Calculated properties

formula	space group	case	functional	remark	Mo-rich equilibrium activation enthalpy of diffusion via V_Mo, with its most stable site as the zero of energy [eV]	equilibrium E_a for Mo-vacancy-assisted diffusion from the ground-state site, N-rich [eV]
MoN	Pnma, no. 62	K impurity, rich limits set by the pure elements or spontaneous vacancies, ignoring other compounds	RPBE on r2SCAN geometries	the same calculation in r2SCAN missed its lab check; the perfect host can distort, which makes this less sure; this route is in doubt	2.56	2.12